* CuPtSbS3 (space group P212121): at 0 K, r2SCAN+rVV10 largest clamped electro-optic coefficient 5.00 pm/V, maximum clamped electro-optic figure of merit n³r 359.4 pm/V, maximum clamped electro-optic figure of merit n³r/ε (ε along the field) 10.02 pm/V